First-principles data

Task: estimate the WC result for BiAu<sub>3</sub> in I4/mmm.
Answer: density of states within about 0.2 eV of the Fermi energy 0.435 states/eV per atom and average electron speed at the Fermi level 6.818 10⁵ m/s

Q: What does PET-MAD-S 1.6 (machine-learned potential) give for In<sub>4</sub>BAs<sub>4</sub>Sb in R3m?
A: The volume is 26.7 Å³ per atom.

Q: What does r²SCAN give for Na<sub>5</sub>H<sub>4</sub>F in R-3m (+0.5% biaxial strain parallel to (0001))?
A: The calculated band-gap energy is 4.28 eV.

Q: What does PBEsol give for A15 AuTa<sub>3</sub> in Pm-3n (-2% biaxial strain parallel to (111))?
A: The density of states within about 0.2 eV of the Fermi energy is 1.359 states/eV per atom, the strain energy is 8.592 meV atom⁻¹ and the mean in-plane normal stress in the tension-positive convention is -4.498 GPa.

Q: What does PBEsol give for ZnCdCaSe<sub>3</sub> in Imm2?
A: The directionally averaged hole effective mass (harmonic mean) is 0.982 m0.

Q: What does r²SCAN give for CsLaTe2 in P63/mmc?
A: The elastic Debye temperature θ<sub>D</sub> is 159.1 K.

Q: What does r²SCAN give for HgCd<sub>4</sub>SeTe<sub>4</sub> in I4mm?
A: The density of states within about 0.2 eV of the Fermi energy is 0.364 states/eV per atom.

Task: estimate the r2SCAN-L result for silver gallium telluride in Amm2.
Answer: density of states within about 0.4 eV of the Fermi energy 0.271 states/eV per atom

Task: estimate the OFR2 result for InPt<sub>2</sub> in P6<sub>3</sub>/mmc.
Answer: density of states within about 0.2 eV of the Fermi energy 0.292 states/eV per atom

Q: What does PBEsol give for Ba3BiAs4 in Immm (+2.25% uniaxial strain along [001]) (remark: doubtful)?
A: The density of states within about 0.2 eV of the Fermi energy is 0.350 states/eV per atom.

Task: estimate the PBEsol result for HfZr2VN4 in C2 (spins ferromagnetic).
Answer: volume 11.0 Å³ per atom

Q: What does PBEsol give for Zr6SiP2 in P-62m?
A: The softest optical mode frequency at q = 0 (negative if unstable) is 114.4 cm^-1.